Calculated properties

We ran LDA on tetragonal VZnGa2 (I-4m2, no. 119) (remark: doubtful: it includes the strain energy of another functional's geometry) and found that its formation enthalpy is -0.17 eV atom⁻¹.
When the N_i^{0} defect in monoclinic Hf4ZnN2 (P21/m, no. 11) (supercell size: 28 atoms) is calculated with HISS, the DOS near E_F (about ±0.4 eV) is 0.202 states/eV per atom.
We ran HSE12 on a slab model of the (001) surface of ZrTiSn (roughly 8 angstroms thick, using the ordered phase's crystallographic axes, outermost tin atoms replaced by silicon) and found that its work function is 3.33 eV.
When monoclinic Y3Pt2Zn9 (C2/m, no. 12) is calculated with SOGGA11, the DOS near E_F (about ±0.4 eV) is 0.464 states/eV per atom.
We ran GGA-PBEsol on a sheet of VSe2 and found that its work function is 5.47 eV.
We ran HSE on cubic CuSn2(111) surface (Fm-3m, no. 225) (14.8 Å thick film) (remark: doubtful) and found that its DOS near E_F (about ±0.2 eV) is 0.401 states/eV per atom.
We ran r2SCAN+SOC on Ir4InSe8 (I-4m2) and found that its DOS near E_F (about ±0.4 eV) is 0.444 states/eV per atom.
When the (100) surface of La6Ag5Al (Cmmm) (7.9 Å film) is calculated with HSE, the DOS near E_F (about ±0.2 eV) is 0.814 states/eV per atom.
We ran PET-OMat-S (machine-learned potential) on In substituting for Ge in LaIr2SnGe (P4/nmm) (1 in 8) and found that its substitutional energy is 0.94 eV.
We ran GGA-PBEsol on HgP2 (P63/mmc) and found that its modulus of rigidity (Hill average) is 17.91 GPa, its E_VRH is 45.00 GPa, its elastic stiffness constant C11 is 114.7 GPa, its elastic stiffness constant C12 is 24.14 GPa and its elastic stiffness constant C13 is 13.01 GPa.
When a slab model of the (100) surface of Rb2AuCuTe2 (roughly 8 angstroms thick, using the ordered phase's crystallographic axes, outermost rubidium atoms replaced by thallium) is calculated with HSE, the calculated direct gap E_g,dir is 0.985 eV.
We ran HSE on fcc Fe (Fm-3m) and found that its DOS near E_F (about ±0.4 eV) is 0.567 states/eV per atom, its electron spin polarization in an energy window around E_F is -62.20 % and its maximum local spin moment is 3.193 Bohr magnetons. Measurements on Fe (Fm-3m) find an ordered moment of 0.7 μB (γ, for Fe, neutron diffraction).